Calculated properties

When the neutral strontium vacancy in SrIrGe3 [I4mm, tetragonal] (25-atom cell, μ_i = μ_i(pure element)) is calculated with PBEsol, the formation enthalpy is 4.0 eV.
We ran PBEsol on hafnium substituting for vanadium in Ta5VSn2 [P-4m2, tetragonal] (on 1 of 4 sublattice sites) and found that its density of states within about 0.4 eV of the Fermi energy is 1.052 states/eV per atom.
We ran WC on the LaNi3Zn2(110) surface [Cmcm, orthorhombic] (18.4 Å slab) (remark: doubtful: it includes the strain energy of another functional's geometry) and found that its E_surf is 1.7 J m-2.
We ran PBEsol on a slab cut parallel to the (101) plane of Lu2BiO2 (roughly 7 angstroms thick, using the ordered phase's crystallographic axes, outermost lutetium atoms replaced by yttrium) and found that its density of states within about 0.2 eV of the Fermi energy is 0.211 states/eV per atom.